| formula | functional | remark | segregation energy from its most stable site in bulk Mo (negative if bound) [eV] |
|---|---|---|---|
| C diffusion along the Σ3 (110) twist grain boundary in bcc Mo | DFT-r2SCAN | this method missed its lab check | -1.27 |